Simulation summary

W3S2Se4 [P3m1], on the lattice of Pt3S2Se4
functional: r2SCAN+rVV10
lowest optical phonon at the zone centre (negative if imaginary): 38.21 cm⁻¹

trigonal ordered HfS0.5SeTe0.5 [P3m1]
functional: HSE12s
calculated band gap: 0.00 eV

B2AsP [P-4m2], 2 + 2 superlattice
functional: r2SCAN
remark: doubtful
static permittivity: 9.1

tetragonal AgLa3N3 [P4/mmm]
functional: PBEsol
bulk modulus: 120 GPa

hexagonal RhBa [P6_3/mmc]
functional: r2SCAN
density of states within about 0.2 eV of the Fermi level: 0.574 states/eV per atom
mean Fermi velocity: 5.689 10⁵ m/s

In3GaP3Sb [Pmm2]
functional: PET-OMAD-S (machine-learned potential)
volume: 25.9 Å³/atom

trigonal ScRbGeCl6 [P312]
functional: r2SCAN+rVV10
remark: doubtful
mean electron mass: 8.67 m_e

hexagonal CuRuNb [P6_3/mmc]
functional: r2SCAN
resistivity times mean free path, ρλ (along c): 11.46 10⁻¹⁶ Ω m²